Simulation summary

Task: estimate the r²SCAN-D4//ωB97X-D3(BJ) result for the formation of the Al(SiH3)⁺/H⁻ ion pair in electron collisions with free AlH(SiH3) molecules (remark: not checked against measurements).
Answer: thermochemical reaction threshold ΔE(0 K) 8.97 eV